Calculated properties

[optB86b-vdW] AlGe2Sb (I-42d), (001) in-plane biaxial strain of -0.8%: energy relative to the unstrained cell = 0.961 meV/atom, mean in-plane stress, positive in tension = -0.716 GPa
[DFT-PBEsol] hafnon (HfO4Si), (001) in-plane biaxial strain of +2%: energy relative to the unstrained cell = 10.14 meV/atom, mean in-plane stress, positive in tension = 7.222 GPa
[MACE-MPA-0 (machine-learned potential)] Zr3SiSe (Cmcm), +1.6% biaxial strain in the (001) plane: energy relative to the unstrained cell = 4.291 meV/atom, mean in-plane stress, positive in tension = 1.995 GPa
[DFT (r2SCAN)] Cu2ZnHfS4 (I-42m), +0.8% biaxial strain in the (001) plane: energy relative to the unstrained cell = 0.657 meV/atom, mean in-plane stress, positive in tension = 0.665 GPa
[PBEsol+D3] ordered Cd0.8Mg0.2S0.8Se0.2 (R3m), (11-20) in-plane biaxial strain of +0.8%: energy relative to the unstrained cell = 0.844 meV/atom, mean in-plane stress, positive in tension = 0.704 GPa
[DFT-PBEsol] Al2As2InP (I-4m2), -2% axial strain in the [110] direction: energy relative to the unstrained cell = 1.929 meV/atom, uniaxial stress, positive in tension = -1.265 GPa
[PET-OMAD-S (machine-learned potential)] OS3Si2 (C2), (010) in-plane biaxial strain of +3%, no out-of-plane cell relaxation: energy relative to the unstrained cell = 9.393 meV/atom, mean in-plane stress, positive in tension = 2.311 GPa
[SOGGA] ordered Ga0.5Al0.5P (R-3m), (0001) in-plane biaxial strain of +3%, no out-of-plane cell relaxation: energy relative to the unstrained cell = 20.40 meV/atom, mean in-plane stress, positive in tension = 5.113 GPa
[N12] ordered AuGaTe1.5Se0.5 (C2), (001) in-plane biaxial strain of -3.6%: energy relative to the unstrained cell = 18.01 meV/atom, mean in-plane stress, positive in tension = -2.783 GPa
[AM05] HgMgSe3Zn (P3m1), (11-20) in-plane biaxial strain of -3%: energy relative to the unstrained cell = 12.17 meV/atom, mean in-plane stress, positive in tension = -2.435 GPa
[DFT (r2SCAN)] ordered Sc0.25In0.25Ga0.5N (R-3m), (0001) in-plane biaxial strain of +2.4%: energy relative to the unstrained cell = 18.09 meV/atom, mean in-plane stress, positive in tension = 10.99 GPa
[DFT-PBEsol] ClIn (Cmcm), (001) in-plane biaxial strain of -0.75%: energy relative to the unstrained cell = 0.195 meV/atom, mean in-plane stress, positive in tension = -0.154 GPa
[DFT-PBEsol] Se4Si3 (Pbam), +1.6% axial strain in the [010] direction (remark: doubtful: it relaxed to a cell whose proportions differ from the given one's by over 8%): energy relative to the unstrained cell = 1.399 meV/atom, uniaxial stress, positive in tension = 1.435 GPa
[PET-MAD-S 1.6 (machine-learned potential)] ordered Ba0.5Ca0.5S (R-3m), (0001) in-plane biaxial strain of -0.8%: energy relative to the unstrained cell = 1.040 meV/atom, mean in-plane stress, positive in tension = -0.746 GPa
[DFT-PBEsol] AlAsO4 (I-4), (001) in-plane biaxial strain of +2%: energy relative to the unstrained cell = 1.294 meV/atom, mean in-plane stress, positive in tension = 0.661 GPa
[PET-OMat-S (machine-learned potential)] CoCu2NPd (P4/mmm), (001) in-plane biaxial strain of -4.5%, no out-of-plane cell relaxation: energy relative to the unstrained cell = 62.94 meV/atom, mean in-plane stress, positive in tension = -22.33 GPa
[DFT-PBEsol] CdMgSe2Te4Zn4 (C222), +2.4% [100]/[010] shear strain: energy relative to the unstrained cell = 1.206 meV/atom, shear stress = 0.580 GPa
[PET-OMat-S (machine-learned potential)] Rh3AsP (I212121), +2.4% biaxial strain in the (100) plane, other dimensions held: energy relative to the unstrained cell = 21.72 meV/atom, mean in-plane stress, positive in tension = 9.130 GPa
[DFT (r2SCAN)] ordered In0.5Ga0.5Sb (P-4m2), +1.8% [110]/[001] shear strain: energy relative to the unstrained cell = 1.061 meV/atom, shear stress = 0.595 GPa
[DFT-PBEsol] LiPtScSn (F-43m), (001) in-plane biaxial strain of +3%, no out-of-plane cell relaxation: energy relative to the unstrained cell = 21.75 meV/atom, mean in-plane stress, positive in tension = 6.579 GPa
[DFT (r2SCAN)] hexagonal BMg3N3, (0001) in-plane biaxial strain of -1%: energy relative to the unstrained cell = 2.008 meV/atom, mean in-plane stress, positive in tension = -2.455 GPa
[r²SCAN+D3(BJ)] ordered Cd0.25Zn0.75Se0.5Te0.5 (R3m), +0.75% axial strain in the [11-20] direction: energy relative to the unstrained cell = 0.280 meV/atom, uniaxial stress, positive in tension = 0.450 GPa
[DFT-PBEsol] Mg3Nb2O8 (C2/m), -3% axial strain in the [001] direction: energy relative to the unstrained cell = 4.673 meV/atom, uniaxial stress, positive in tension = -4.182 GPa
[DFT (LDA)] cotunnite HfO2 (Pnma), +2.4% biaxial strain in the (001) plane: energy relative to the unstrained cell = 15.35 meV/atom, mean in-plane stress, positive in tension = 10.27 GPa
[r²SCAN+D3(BJ)] STeW (R3m), (0001) in-plane biaxial strain of +1%: energy relative to the unstrained cell = 2.905 meV/atom, mean in-plane stress, positive in tension = 2.121 GPa
[DFT (r2SCAN)] Ag2ZnSnS4 (I-42m), +1% biaxial strain in the (110) plane: energy relative to the unstrained cell = 1.509 meV/atom, mean in-plane stress, positive in tension = 1.057 GPa
[r²SCAN+rVV10] berndtite (S2Sn) (P-3m1), (10-10) in-plane biaxial strain of +1.6%: energy relative to the unstrained cell = 2.813 meV/atom, mean in-plane stress, positive in tension = 1.250 GPa
[DFT-PBEsol] Al2As3B (P3m1), -0.5% axial strain in the [0001] direction: energy relative to the unstrained cell = 0.279 meV/atom, uniaxial stress, positive in tension = -0.864 GPa
[rVV10] HfS6SnZr (Cm), (001) in-plane biaxial strain of +1%: energy relative to the unstrained cell = 2.028 meV/atom, mean in-plane stress, positive in tension = 1.367 GPa
[CHGNet 0.3.0 (machine-learned potential)] ordered In0.75Al0.25P0.5As0.5 (P3m1), -3% axial strain in the [1-100] direction: energy relative to the unstrained cell = 1.659 meV/atom, uniaxial stress, positive in tension = -0.761 GPa
[DFT (LDA)] ordered In0.5Al0.5P0.5As0.5 (Pmm2), +0.75% axial strain in the [001] direction: energy relative to the unstrained cell = 0.246 meV/atom, uniaxial stress, positive in tension = 0.472 GPa
[rev-vdW-DF2] BiNa2O6Ta (R3), (0001) in-plane biaxial strain of -1.6%: energy relative to the unstrained cell = 4.622 meV/atom, mean in-plane stress, positive in tension = -3.522 GPa